DFT results

ordered Ge$_{1.5}$SnSi$_{0.5}$N$_{4}$ (Pm) by PBEsol+D3 → electron effective mass 0.23 mₑ
SnSSe (C2/m) by rev-vdW-DF2 (remark: doubtful) → electron effective mass 0.31 mₑ
GaInSe$_{3}$ (R3m) by PBE+D4 → electron effective mass 0.09 mₑ
HfPtSSe3 (Pm), sheet, 1 layer by PBE+D3(BJ) → electron effective mass 0.42 mₑ